Computed values

formula	space group	system	functional	remark	result
Ca2TeO5	C2/c	-	HSE	-	calculated largest Eg near the Fermi energy 4.199 eV; calculated E_gap (HOMO-LUMO) 4.199 eV
Nb₂C	Pnma	B-for-C substitution, 1 of 8 replaced	HSE	-	average DOS within approximately ±0.4 eV of the Fermi level 0.363 states/eV per atom
Pt₂ZnSi₂ (110)	C2/m	8.2-Å-thick slab	HSE	-	average DOS within approximately ±0.2 eV of the Fermi level 0.185 states/eV per atom
Ni4Al	I4/m	-	HSE	doubtful: it includes the strain energy of another functional's geometry	enthalpy of formation -0.22 eV per atom
AlY	Pm-3m	-	DFT-LDA	-	atomic volume 21.9 Å³/atom
ordered AlAs₀.₅Sb₀.₅	I-42d	Pb-for-Al substitution, 1 of 20 replaced	r²SCAN	-	energy of substitution 1.76 eV
YMn₂Si₂ (100)	I4/mmm	5.8-Å-thick slab	PET-OMat-S (machine-learned potential)	-	surface energy γ 1.91 J m-2
KBiO₂ (100)	C2/c	9.6-Å-thick slab	TPSS	-	conduction band minimum below the vacuum level 2.92 eV
V₂AlC	-	(11-20) thin film, thickness: approx. 7 Å, indexing: ordered cell, substitution: Sn for outermost Al	HISS	-	average DOS within approximately ±0.2 eV of the Fermi level 0.342 states/eV per atom
Hf₃Si	-	(111) thin film, approximately 7 Å thick, with Nb on the outermost Hf sites	PBEsol+DMFT	-	maximum PM-phase persistent d-shell moment 0.174 Bohr magnetons; largest instantaneous d-shell magnetic moment 1.774 Bohr magnetons
Ba₂SrCaSe₄	P2/m	neutral Se-site vacancy (next to 3 Ba, 1 Ca and 2 Sr), 32-atom simulation cell	DD-r2SCANH	-	largest atomic spin magnetic moment 0.024 Bohr magnetons
Si₇C	Cm	B-for-C substitution (site 1 of 2), with 25% boron	GFN1-xTB (tight binding)	-	average DOS within approximately ±0.4 eV of the Fermi level 0.172 states/eV per atom